Calculated properties

Crystal  Space group  System  Functional  Remark  Result
AgMgRbTe₂  I4̄m2, no. 119  -  r2SCAN+SOC  -  electron effective mass 0.19 electron masses
BaGa₅ (112̄0) surface  P6/mmm, no. 191  t_film = 9.1 Å  r2SCAN+SOC  doubtful: it includes the strain energy of another functional's geometry  surface energy 0.55 J/m²
CaPZn  C2/m, no. 12  -  AM05  doubtful: it includes the strain energy of another functional's geometry  formation energy -0.74 eV per atom
GeSi₅  Cc, no. 9  B substituting for Si (site 3 of 5), 1/60 substitution  PET-OMat-S (machine-learned potential)  -  substitution energy 0.41 eV
La₆O₂Sn₃ (101) surface  I4/mmm, no. 139  t_film = 14.3 Å  hybrid DFT (HSE06)  doubtful: it includes the strain energy of another functional's geometry  surface energy 0.79 J/m²
CdO₄SnZn₂  Pm, no. 6  neutral Zn vacancy (site 1 of 2), 32 atoms per supercell  r2SCAN+D3(BJ)  doubtful: a label or description may not fit the structure that was computed  mean outward shift of the defect site's first shell of neighbours 0.158 Å; largest shift of a host atom 0.485 Å
CdMg₂S₄Zn  I4̄2m, no. 121  Sb substituting for Cd, 1/5 substitution  Hartree-Fock  -  calculated gap between filled and empty levels 7.092 eV
Cs2GeBr6  Fm-3m  (110) surface, 3.8 Å film  HSE03  -  calculated band gap 2.51 eV
Ag₂In₂Se₆Si  Cc, no. 9  Ti substituting for In (site 1 of 2), 1/8 substitution  DFT (r2SCAN)  -  net spin moment of the cell 1 μB; largest spin moment on one atom 0.895 μB
MgSnZr₂  I4/mmm, no. 139  -  r2SCAN+D3(BJ)-ATM+SOC  -  formation energy -0.39 eV per atom
Sb2STe2  -  neutral S vacancy (6-fold site) in a sheet, 40-atom cell  DFT (LDA)  doubtful: the cells may differ in a second way, such as a distortion that only some of them made, so their differences needn't come from the stated change  calculated widest gap near the Fermi level 0.739 eV; calculated gap between filled and empty levels 0.739 eV
Co₃MoW₂ (110) surface  Pmm2, no. 25  t_film = 4.3 Å  hybrid DFT (HSE06)  -  density of states within about 0.2 eV of the Fermi level 0.456 states/eV per atom
AlCaGa₃ (100) surface  I4mm, no. 107  t_film = 6.5 Å  DFT-PBEsol  -  work function 4.08 eV
O₄SiTi  P6₃mc, no. 186  -  PBEsol+U  -  volume 20.8 Å³ per atom
HgPPd₅  P4/mmm, no. 123  neutral Hg vacancy, 28 atoms per supercell  DFT (r2SCAN)  -  density of states within about 0.4 eV of the Fermi level 0.480 states/eV per atom
CaH2PbO2Br2  Cm  (010) surface, 7.8 Å film  HSEsol  -  ionization energy 6.58 eV
AuAg12Sn3  Amm2  neutral Ag vacancy (site 4 of 7), 32-atom cell, from the pure elements  r2SCAN+SOC  doubtful: it includes the strain energy of another functional's geometry  formation energy 0.46 eV
CdHg₃Se₃Te  R3m, no. 160  Zn substituting for Hg, 1/12 substitution  DFT (r2SCAN)  -  calculated gap between filled and empty levels 0.000 eV
MoSeTe  Imm2, no. 44  2D slab, 1L nanosheet  r2SCAN+rVV10  -  cleavage energy 0.36 J/m²
Ag₂InSr₂ (100) surface  C2/c, no. 15  t_film = 10.3 Å  MS-B86bl  doubtful: it includes the strain energy of another functional's geometry  surface energy 0.50 J/m²
CrMn2AuN  P2  Ag substituting for Au, 1 in 6  hybrid DFT (HSE06)  -  net spin moment of the cell 0.067 μB; largest spin moment on one atom 3.900 μB
Fe₈Pt (100) surface  I4/mmm, no. 139  t_film = 8.6 Å  DFT (r2SCAN)  doubtful: it includes the strain energy of another functional's geometry  surface energy 2.44 J/m²
In  P6₃/m, no. 176  Pb substitutional (8-fold site), 1/24 substitution  DFT-PBEsol  doubtful  density of states within about 0.4 eV of the Fermi level 0.473 states/eV per atom
IrMoO₅  Amm2, no. 38  Nb substituting for Mo, 1/4 substitution  DFT-PBEsol  doubtful: the average over energy may be far from the value at the Fermi level itself, and can even change the other way  density of states within about 0.4 eV of the Fermi level 0.269 states/eV per atom
2H-Te₂W  -  Pb substituting for W, 1/8 substitution  rVV10  doubtful  net spin moment of the cell 0.390 μB; largest spin moment on one atom 0.101 μB
Ti2PtAl3  Imma  neutral O interstitial, 24-atom cell  WC  -  density of states within about 0.4 eV of the Fermi level 0.653 states/eV per atom
MgMoO₄  Cmcm, no. 63  N substituting for O (3-fold site), 1/24 substitution  DFT (r2SCAN)  -  net spin moment of the cell 1 μB; largest spin moment on one atom 0.644 μB
Hf₃Te₂  I4/mmm, no. 139  Re substituting for Hf (10-fold site), 1/15 substitution  rVV10  -  density of states within about 0.4 eV of the Fermi level 0.487 states/eV per atom
Mo₂N₃Zr  P6₃/mcm, no. 193  -  hybrid DFT (HSE06)  -  formation energy -0.70 eV per atom
Hf₂Se₃ (010) surface  P2₁/m, no. 11  t_film = 11.0 Å  DFT (r2SCAN)  -  mean distance to the nearest neighbour 2.596 Å; distance between the film's outermost nuclei 10.24 Å; shortest distance between two atoms 2.496 Å
TaAlSi  P3212  (0001) surface, 9.0 Å film  MS-B86bl  -  density of states within about 0.2 eV of the Fermi level 0.575 states/eV per atom
Bi₂Ge₂O₇  C2/m, no. 12  H substituting for O (site 2 of 3), 1/21 substitution  DFT (r2SCAN)  -  calculated widest gap near the Fermi level 2.172 eV; calculated gap between filled and empty levels 0.000 eV